Computed values

PET-OMAD-S (machine-learned potential) run on Al7N2P3As2 [R3m, no. 160] finished: ΔHf = -0.5 eV atom⁻¹